crystal, method, remark, static relative permittivity
a-Al0.54Sr0.46O0.759N0.341, r2SCAN, a learned potential made the glass, 11.6
amorphous Si62B22Zr16 oxide, r2SCAN, a learned potential made the glass, 5.37
a-Al0.87Sr0.13O1.026N0.273, r2SCAN, a learned potential made the glass, 10.2
a-Hf0.51Al0.49O1.411N0.23, r2SCAN, a learned potential made the glass, 14.7